Computed values

Formula & System & Method & Remark & Result \\
\hline
freestanding ZrO$_{2}$ membrane with (001) faces and 8 cation layers, derived from the monoclinic P21/c polymorph & exchange of one O for 2 F on both faces, 2 per face per 27 Å² cell & one-shot HSE06 on r²SCAN+rVV10 orbitals and geometries & not checked against measurements; the k-mesh can miss a band edge & energy from the valence band maximum to the vacuum level (average of both surfaces) 10.14 eV; mean electron affinity of the two faces 4.72 eV; computed band gap (counting any surface states) 5.42 eV \\
freestanding Hf$_{0.5}$Zr$_{0.5}$O$_{2}$ membrane with (111) faces and 3 cation layers, derived from the monoclinic P21/c polymorph & Hf/Zr alternating plane by plane, after adsorption of 4 H$_{2}$O per side per 49 Å² cell & HSE06 on r²SCAN+rVV10 geometries & this method missed its lab check; sensitive to the arrangement of H; the k-mesh can miss a band edge & IE from the bulk valence band edge (higher-E$_{vac}$ face) 7.10 eV; E$_{vac}$ − E$_{VBM}$(bulk) on the side with the lower vacuum level 6.99 eV \\
freestanding HfO$_{2}$ membrane with (001) faces and 6 cation layers, derived from the monoclinic P21/c polymorph & surface peroxide formed by adding 2 O to each face of the 26 Å² cell & r²SCAN+rVV10 & the same calculation in HSE06 missed its lab check; the k-mesh can miss a band edge & E$_{vac}$ − E$_{VBM}$(bulk) averaged over both surfaces 8.90 eV \\